Computed values

* methylated amorphous SiO2 (a model of SiOCH), with 2.8 Si-CH3 and 1.4 OH per nm², reaction Ru(PhEt)(Et-chd) → Ru(PhEt)* + Et-chd (Ru(PhEt)(Et-chd) = (1-ethyl-1,4-cyclohexadiene)(ethylbenzene)ruthenium) at a full inhibitor layer of (dimethylamino)trimethylsilane (bound by SiMe3(NMe2) + H* → SiC3H9* + C2H7N; 0.7 per nm²), 1.45 nm² cell, gas at 10 Pa: transition-state theory on r2SCAN+rVV10 (remark: not checked against measurements; crowded by its periodic images; no saddle was found; one patch of a glass that a learned potential made; the products lie above the transition state; the slab may have a lower form; with estimated vibrations) log10 of the net rate per site in s⁻¹ at 150 °C, ignoring competing reactions -38.2, log10 of the net rate per site in s⁻¹ at 250 °C, ignoring competing reactions -30.9, log10 of the net rate per site in s⁻¹ at 350 °C, ignoring competing reactions -25.9